Computed values

Ba2CrO3F (P4/nmm), (100) surface, 7.9 Å film
functional: PBEsol+DMFT
largest paramagnetic-state d-shell local moment at long times: 2.911 Bohr magnetons
largest instantaneous d-electron local moment: 3.043 Bohr magnetons